{"compound": "Hf2AlN MAX phase", "space_group": "P63/mmc", "system": "(10-10) surface, 13.7 Å film", "method": "HSE06", "vacuum work function [eV]": 3.87}
{"compound": "BaPbHfNbO6", "space_group": "F-43m", "method": "MACE-MPA-0 (machine-learned potential)", "highest Γ-point phonon frequency of the simulation cell [1/cm]": 665.2}
{"compound": "Mg1 Sn1 Te4 Tl2", "space_group": "I-42m", "system": "Al on the Sn site, 1 in 4", "method": "LDA", "remark": "doubtful: it includes the strain energy of another functional's geometry", "energy of substitution [eV]": -0.54}
{"compound": "C1 N1 Ta2", "space_group": "P-6m2", "system": "neutral N self-interstitial, 32-atom cell", "method": "PBEsol", "density of states N(E) averaged over approximately EF ± 0.4 eV [states/eV per atom]": 0.309}
{"compound": "C6 Cr23", "space_group": "Fm-3m", "system": "Sc on the Cr site (12-fold site), 1 in 23", "method": "r2SCAN", "remark": "doubtful", "energy of substitution [eV]": 0.13}
{"compound": "VMoP2", "space_group": "P-3m1", "system": "(10-10) surface, 5.4 Å film", "method": "r2SCAN", "calculated energy band gap [eV]": 0.00}
{"compound": "Ga3 In1 Se2 Te2", "space_group": "P3m1", "system": "neutral In-on-Se antisite defect (site 3 of 4), 48-atom cell", "method": "r2SCAN+D3(BJ)", "M_tot per cell [μB]": 1, "largest on-site spin moment [μB]": 0.123}
{"compound": "Fe4 Ge2 Hf1", "space_group": "P4_2/mnm", "system": "(100) facet, 6.9 Å film", "method": "HSE06", "vacuum work function [eV]": 4.64}
{"compound": "Cr7 Nb1", "space_group": "C2/m", "method": "HSE06", "mean atomic volume [Å3/atom]": 11.9}
{"compound": "Ba1 Cu3 Pt2", "space_group": "P6/mmm", "method": "r2SCAN", "c33 [GPa]": 222.6, "c44 [GPa]": 55.68, "ν (Hill average)": 0.326, "longitudinal sound velocity vl (polycrystalline) [km s⁻¹]": 3.909, "polycrystalline shear wave velocity [km s⁻¹]": 1.987, "θD^el [K]": 253.6}
{"compound": "CsBC4N4", "space_group": "I41/a", "system": "neutral N-on-B antisite, 40-atom cell, from the pure elements", "method": "TM", "remark": "doubtful: it includes the strain energy of another functional's geometry", "ΔEf [eV]": 2.71}
{"compound": "Hf2 Pd1 Si2", "space_group": "C2/m", "system": "(100) facet, 17.9 Å film", "method": "AM05", "density of states N(E) averaged over approximately EF ± 0.2 eV [states/eV per atom]": 0.464}
{"compound": "La3 Ni1 Pd2 Sn3", "space_group": "P-62m", "system": "(10-10) facet, 19.7 Å film", "method": "HSE12s", "density of states N(E) averaged over approximately EF ± 0.2 eV [states/eV per atom]": 0.360}
{"compound": "Cu3 Mg1 Zn9", "space_group": "P-1", "system": "neutral Zn vacancy (12-fold site), 26-atom cell", "method": "r2SCAN", "average outward movement of the atoms coordinating the defect site [Å]": -0.061, "maximum atomic displacement in the host lattice [Å]": 0.223}
{"compound": "Cu1 Ni1", "space_group": "R-3m", "system": "(10-11) facet, 4.3 Å film", "method": "PBEsol", "density of states N(E) averaged over approximately EF ± 0.2 eV [states/eV per atom]": 1.280, "spin polarization near the Fermi level [%]": -69.44, "largest on-site spin moment [μB]": 0.552}
{"compound": "triuranium octaoxide (U3O8)", "space_group": "P-31m", "method": "OFR2", "largest on-site spin moment [μB]": 1.034}